La8AuZn2 (space group C2/m), (110) surface, 10.0 Å film by mBEEF (remark: doubtful: it includes the strain energy of another functional's geometry) => surface energy 0.8 J/m²
strontium hydride fluoride (space group P4/nmm, no. 129), (100) face, 14.3 Å slab by PBEsol+D3 (remark: doubtful: it includes the strain energy of another functional's geometry) => surface energy 0.7 J/m²
InScYN₃ (space group P4/nmm, no. 129), (100) face, 9.9 Å slab by PBEsol => surface energy 2.0 J/m²
GaIn₆Mg₅ (space group Immm, no. 71), (001) face, 13.5 Å slab by PBEsol => surface energy 0.7 J/m²